Computed values

KLa2TaO6 in R3, Sr substituting for K, 1 in 4
functional: HSE
remark: doubtful: the cells may differ in a second way, such as a distortion that only some of them made, so their differences needn't come from the stated change
substitution energy E_sub: -1.03 eV